Calculated properties

* SiO2(101) (α-cristobalite, single SiOH: 4.9 nm⁻²), Si atom (in a molecule with no bond to the surface; bonded to 3 O and C) of intact adsorbed SiPh(OMe)3, coverage 0.61 per nm²: r2SCAN+rVV10 shortest Si–O bond length 1.63 Å, maximum Si–O bond length 1.64 Å, interatomic distance between bonded Si and C atoms 1.85 Å, z coordinate relative to the highest non-hydrogen atom of the slab without adsorbate 2.1 Å